According to PBEsol, MgV₄C₄ (No. 87) has a net magnetization of 0.00 μ_B/atom.

At the a study of an altermagnet's splitting in HSE06 (with r2SCAN+U's k-mesh correction) level, K₄ScCr₂F₁₂ (No. 43) (remark: from a coarse k-mesh) shows a mean altermagnetic spin-splitting energy calculated with the HSE06 hybrid functional of 0.092 eV.

At the PBE level, Ce3Si (Pm-3m) shows a ρ of 7.73 g/cm3, a formation energy with respect to competing phases of 20 meV per atom, an atomisation energy per atom of 4.77 eV/atom and a Fermi-level density of states of 2.79 per eV per atom.

According to r2SCAN+U, AgMnCrO₄ (No. 74) has a ΔEf of -1.66 eV/atom.